First-principles data

## Zn3S2Te [Imm2, #44]
Stillinger-Weber (force field) results
remark: without LO-TO splitting
highest optical phonon frequency at Γ: 445 1/cm

## BeCd2O3 [Imm2], -2.4% biaxial strain in the (001) plane, other dimensions held
r²SCAN results
remark: without LO-TO splitting
highest optical phonon frequency at Γ: 812 1/cm